Calculated properties

With PBEsol ΔSCF on r²SCAN+rVV10 geometries, we obtain for a surface Hf atom (bonded to 4 F and 4 O; 2.2 Å below the adsorbate-free surface's top heavy atom) beside intact adsorbed ClF3 on HfO2(-111) (monoclinic, fluorinated, F coverage 18.3 nm⁻²) (coverage 0.76 per nm²) (remark: its lab check passed, but had no case like this; the surface is metastable, as it has a lower form; partly dissociated, with a bond stretched by over 18%; a bond of the surface opens; less sure for a transition metal in a compound) a XPS chemical shift of Hf 4f7/2 from the substrate component of 0.91 eV.